DFT results

Calculations on tetragonal FeIrRhV (space group I-4m2, no. 119) with r²SCAN yield an unscreened Drude plasma energy of 4.77 eV, a lowest bare plasma energy over all polarisations of 4.69 eV, a percentage of solar radiation absorbed by an opaque slab of 34 %, a visible light transmittance of a 10 nm film of 9 %, a width of the hyperbolic region of 0.00 eV and an average interband dielectric loss factor ε″ over the 800–2500 nm band of 47.
With r²SCAN, we obtain for trigonal C₂In₂NbTa₃ (space group P3m1, no. 156) a theoretical Eg of 0.0 eV.
With r²SCAN+rVV10, we obtain for orthorhombic FrRbSb₃ (space group Fmmm, no. 69) an energy separation between the two highest valence bands of 0.76 eV.
Calculations on hexagonal As₂GaSc₆ (space group P-62m, no. 189) with r²SCAN yield a net spin moment of 0.7 Bohr magnetons per atom.
Calculations on triclinic C₁₇H₇BrMnNO₄ (space group P-1, no. 2) with r²SCAN+rVV10 yield an electron occupation of the 2p subshell per nitrogen atom of 3.5, a centroid of the occupied N 2p PDOS (E_VBM = 0) of -5.32 eV, an electron occupation of the 1s subshell per hydrogen atom of 0.7, a centroid of the occupied H 1s PDOS (E_VBM = 0) of -6.26 eV, an electron occupation of the 3d subshell per manganese atom of 5.9 and a centroid of the occupied Mn 3d PDOS (E_VBM = 0) of -1.84 eV.
With r²SCAN, we obtain for rhombohedral Rh₂Sc₂Zn₁₅ (space group R-3m, no. 166) an average partial charge on scandium by Bader partitioning of 1.58 e, an average partial charge on rhodium by Bader partitioning of -0.79 e and an average partial charge on zinc by Bader partitioning of -0.11 e.
Calculations on tetragonal BaCa₄Mg (space group P4/mmm, no. 123) with r²SCAN yield a 400–700 nm absorption cross section per volume of a sphere in water in the small-particle limit of 55 μm²/μm³ and a 700–1350 nm absorption cross section per volume of a sphere in water in the small-particle limit of 6.9 μm²/μm³.
Calculations on C6H5HgN5S2 (space group C2/c) with r²SCAN+rVV10 yield an energy above hull (E_hull) of 239 meV/atom, an atomisation energy per atom of 4.61 eV atom⁻¹, a density ρ of 2.68 g cm⁻³ and a formation energy with SOC of 0.060 eV atom⁻¹.
Calculations on rhombohedral Al₃RhZr₂ (space group R-3m, no. 166) with r²SCAN yield an E_form of -0.8 eV atom⁻¹.
With r²SCAN, we obtain for hexagonal C₂GaMo₄Si (space group P-6m2, no. 187) a reflectance at 450 nm of 45 %, a reflectance at 550 nm of 56 %, a reflectance at 633 nm of 61 % and a reflectance at 650 nm of 61 %.
With r²SCAN+rVV10, we obtain for monoclinic PSF₃ (thiophosphoryl fluoride) (space group P2₁/c, no. 14) a density of states effective mass for electrons of 0.58 m_0, an effective density of states for electrons at T = 300 K of 1.1e+19 cm^-3, an energy offset of the second conduction band from the first of 0.63 eV, a mh of 7.6 m_0, an effective hole mass for density of states calculations of 13 m_0 and an effective density of states in the valence band at 300 K of 1.2e+21 cm^-3.
With r²SCAN, we obtain for tetragonal CuGa₃Ti₄ (space group P4/mmm, no. 123) a bulk modulus of 129 GPa.